{"compound": "Al(N(CH3)2) adsorbed on Al-terminated Al3Ta(110)", "method": "rev-vdW-DF2", "remark": "this method missed its lab check", "formation energy (against Al(s), CH4(g), NH3(g) and H2(g)) [eV]": 1.22}
{"compound": "Ru(C2H5)Cp(CO) adsorbed on Ru(10-15)", "method": "r²SCAN+rVV10//rev-vdW-DF2", "remark": "the same calculation in rev-vdW-DF2 missed its lab check", "formation energy (against Ru(s), CH4(g), H2O(g) and H2(g)) [eV]": 5.97}
{"compound": "one F atom replacing one O atom in amorphous In-Zn oxide (In:Zn atomic ratio 1:1)", "system": "mean over sites, EF = Ec, versus ½F2 and ½O2", "method": "HSE06 (relaxed in HSE06)", "remark": "a learned potential made the glass; not checked against measurements; some sites trap no further electrons", "formation energy (charge +1) [eV]": -1.33}
{"compound": "F at an interstitial site in amorphous In-Ga oxide (In:Ga = 1:1 at. ratio)", "system": "fluoride site at q = -1, F–In bond lengths 2.22, 2.35 and 2.53 Å, EF at the CBM, referenced to ½F2", "method": "DFT-HSE06", "remark": "a learned potential made the glass; not checked against measurements; one site in one model", "formation energy (charge -1) [eV]": -2.70}
{"compound": "interstitial Cl in amorphous InGaZnO4", "system": "at a site where it rests at charge -1 as a chloride ion, with Cl bonded to Zn at 2.42 Å, In at 2.95 Å, In at 2.96 Å, Fermi level at the conduction band minimum, against ½Cl2", "method": "HISS", "remark": "a learned potential made the glass; not checked against measurements; one site in one model", "formation energy (charge -1) [eV]": -0.69}
{"compound": "CNH2 on the (111) surface of molybdenum", "method": "optB88-vdW//rev-vdW-DF2", "remark": "the same calculation in rev-vdW-DF2 missed its lab check", "formation energy (against CH4(g), NH3(g) and H2(g)) [eV]": 0.59}
{"compound": "RhH(PF3) adsorbed on the Al/Rh-terminated RhAl(110) surface", "method": "optB88-vdW//rev-vdW-DF2", "remark": "the same calculation in rev-vdW-DF2 missed its lab check", "formation energy (against Rh(s), HF(g), PH3(g) and H2(g)) [eV]": -3.08}
{"compound": "Mo(CH3NCH2) adsorbed on Si-terminated t-MoSi2(112)", "method": "r²SCAN+rVV10//rev-vdW-DF2", "remark": "the same calculation in rev-vdW-DF2 missed its lab check", "formation energy (against Mo(s), CH4(g), NH3(g) and H2(g)) [eV]": 1.45}
{"compound": "F_O defect in a-In-Ga-Zn-O with a cation ratio of In:Ga:Zn = 1:3:2", "system": "host O site with Ga/Zn/Ga/Zn neighbours originally at 1.84/1.98/2.01/2.16 Å, EF at CB minimum, w.r.t. ½F2 and ½O2", "method": "DD-PBE0", "remark": "a learned potential made the glass; not checked against measurements; one site in one model", "formation energy (charge +1) [eV]": 0.33, "formation energy (charge -1) [eV]": 0.49}
{"compound": "one added water molecule (whole or as two hydroxyls) in amorphous In-Ga oxide (In:Ga = 2:1)", "system": "at a site beside a void where it rests at charge 0 as two hydroxyls, with O bonded to In at 2.12 Å, In at 2.27 Å, In at 2.50 Å, and O bonded to Ga at 1.99 Å, In at 2.12 Å, Fermi level at the conduction band minimum, against water vapour", "method": "DFT-HSE06", "remark": "a learned potential made the glass; not checked against measurements, and a related check on crystals missed; without dispersion; one site in one model", "formation energy (charge 0) [eV]": -1.12}
{"compound": "F_O defect in a-In-Ga-Zn-O with a cation ratio of In:Ga:Zn = 1:1:2", "system": "Fermi level at the conduction band edge, reference states ½F2 and ½O2, oxygen site with original nearest neighbors Ga (1.82 Å) and Zn (1.96, 1.97 Å)", "method": "DFT-r2SCAN", "remark": "a learned potential made the glass; not checked against measurements; one site in one model", "formation energy (charge +1) [eV]": -0.87}
{"compound": "CCH2CHCCCH2CHC on the (111) surface of iridium", "method": "optB88-vdW//rev-vdW-DF2", "remark": "the same calculation in rev-vdW-DF2 missed its lab check", "formation energy (against CH4(g) and H2(g)) [eV]": 7.23}